bare a-HfO₂, O atom (in CH3O; bonded to C, and to Hf of the surface) of reacted MeOH (split into CH3O (on Hf) and H (on O)), adsorbate coverage of 0.84 per nm² | r2SCAN ΔSCF on r2SCAN+rVV10 geometries (remark: not checked against measurements; one small patch, and a learned potential made the glass; other products may be lower) | O 1s core-level shift (CLS) with respect to O bonded to H and C in gas-phase MeOH: -3.08 eV | initial-state part of the O 1s shift (relative to O bonded to H and C in gaseous MeOH): -0.19 eV | final-state (screening) part of the O 1s shift (relative to O bonded to H and C in gaseous MeOH): -2.89 eV